Calculated properties

Within hybrid DFT (HSE06), CuHfSc<sub>2</sub>(1 1 0) in P4/mmm (4.4 Å film) (remark: doubtful: it includes the strain energy of another functional's geometry) is found to have an E<sub>surf</sub> of 1.23 J m-2.